* Ga<sub>4</sub>CdSb<sub>4</sub>S (R3m), Ag in an interstitial position: the study of a defect (r2SCAN+rVV10, against HSE06's band edges) ΔH<sub>f</sub> of the defect at E<sub>F</sub> = E<sub>VBM</sub> + E<sub>g</sub>/2 in its most favorable growth limit 1.37 eV, interstitial formation energy at mid-gap (elemental reference) 1.37 eV
* Gd2Co7-type Fe<sub>7</sub>Th<sub>2</sub>: DFT-r2SCAN ΔE<sub>f</sub> 0.04 eV per atom
* Mo9Se11 (P63/m): DFT-r2SCAN modulus of rigidity 16 GPa, tensile modulus 43 GPa
* TiAg<sub>4</sub>S<sub>4</sub> (I-42m): r2SCAN+rVV10 ΔE<sub>f</sub> -0.56 eV per atom